First-principles data

PBEsol+DMFT run on PrRhSi [P4/nmm, #129] finished: maximum dynamically screened moment of a d shell in the paramagnetic state = 0.037 μB, instantaneous d-shell moment (maximum over sites) = 1.204 μB, quasiparticle mass enhancement = 1.024
MACE-MPA-0 (machine-learned potential) run on ZrRu4Al3 [P4/mmm, #123] finished: E_form = -0.7 eV atom⁻¹
MACE-MPA-0 (machine-learned potential) run on FeCo2Al4 [I4/mmm, #139] finished: E_form = -0.4 eV atom⁻¹
r²SCAN run on Ti3Mo2 [R-3m] finished: lowest ω_opt(Γ) (< 0 if imaginary) = 148.8 cm-1